Crystal, Symmetry, System, Theory, Remark, Work function φ [eV]
Pd₄BiAs₃, "Imm2, no. 44", "(010) face, 6.0 Å thick", r²SCAN, -, 5.1
Hf₅Te₄, "I4/m, no. 87", "(110) face, 7.5 Å thick", r2SCAN+rVV10, -, 3.5
HfZrAg, "P4/mmm, no. 123", "(110) face, 9.0 Å thick", GGA-PBEsol, -, 3.8
TaNb₂Co₉, -, "(0001)-cut slab, around 12 Å in thickness, indices relative to the ordered structure's axes, outermost Co exchanged for Ir", HSE, -, 5.4
NiAu₄Zn₃, "P4/mmm, no. 123", "(110) face, 4.4 Å thick", SOGGA, -, 4.7
HfZr2C3, -, "(10-10) film, about 11 Å thick ({211} on the underlying cubic axes), with B for the outermost C", HSE, -, 3.8
V₃Ga₂, -, "(100)-cut slab, ~10 Å thick, outermost Ga replaced by In", HSE, -, 4.4
PtNi₂, "I4₁/amd, no. 141", "(001) face, 5.5 Å thick", GGA-PBEsol, -, 5.4
Sc₄FeBi, "C2/c, no. 15", "(010) face, 12.4 Å thick", r²SCAN, -, 3.1
Mn6Rh5Pd, Cmmm, "(010) surface, 12.7 Å film", r²SCAN, -, 4.4
Zr₂AuAg, "I4/mmm, no. 139", "(100) face, 8.5 Å thick", HSE, -, 3.6
Ag₇Cu₃, "P4mm, no. 99", "(110) face, 4.0 Å thick", r²SCAN, -, 4.3
SrCo₂N₂, "I4/mcm, no. 140", "(100) face, 12.0 Å thick", EV93, -, 2.9
Mg₃Sc₄Ru, "P4/mmm, no. 123", "(110) face, 4.5 Å thick", GGA-PBEsol, -, 3.4
GeSbTe₃, -, "S_Te defect (next to 1 Ge and 2 Sb) in a sheet, with 16.7% sulfur", MS0, doubtful, 5.3
Sr₅Ga₂, "C2/c, no. 15", "(001) face, 8.1 Å thick", LDA, -, 1.9
NiCu₃Al₆, "P3m1, no. 156", "(11-20) face, 4.1 Å thick", r²SCAN, -, 4.7
TiIn, "Pmma, no. 51", "(110) face, 10.2 Å thick", HSEsol, -, 4.0
Fe5Co6Si, Immm, "(001) surface, 5.9 Å film", HSE12s, doubtful, 4.9
SrAgAl₂Si, "Imm2, no. 44", "(010) face, 10.9 Å thick", r²SCAN, -, 3.6
HgBi₂, "P-3m1, no. 164", "(10-10) face, 15.6 Å thick", HISS+SOC, -, 4.1
ZrIr₆Al₅, "Cmmm, no. 65", "(010) face, 18.8 Å thick", GGA-PBEsol, -, 5.1
ZrTiNb₂N₄, "P3m1, no. 156", "(11-20) face, 4.5 Å thick", GGA-PBEsol, -, 3.8
AgCu, "P4/nmm, no. 129", "(001) face, 14.0 Å thick", HSE, -, 4.2
Ca₂Ag, "I4/mcm, no. 140", "(101) face, 12.2 Å thick", OFR2, -, 2.8
EuIrSn₂, "Cmcm, no. 63", "(010) face, 16.5 Å thick", GGA-PBEsol, -, 3.0
SnTaVS₆, "Cm, no. 8", "2D form, 2 ML", r2SCAN+D3(BJ), doubtful, 6.0
K₂AlF₆, -, "(10-10)-cut slab, around 10 Å in thickness, indices relative to the ordered structure's axes, outermost K exchanged for Rb", GGA-PBEsol, -, 7.0
Pd₂NiAu, "R-3m, no. 166", "(10-10) face, 5.6 Å thick", HISS, -, 4.8
Sc6Zn5Sn, Cmmm, "(010) surface, 7.1 Å film", r²SCAN, -, 3.9
Mg₄HfAg₅, "P4/mmm, no. 123", "(101) face, 12.5 Å thick", r²SCAN, -, 3.9
ScSeS, "P2₁, no. 4", "(100) face, 11.0 Å thick", r²SCAN, doubtful: the cell's symmetry or starting geometry may have kept it from a lower structure, 4.4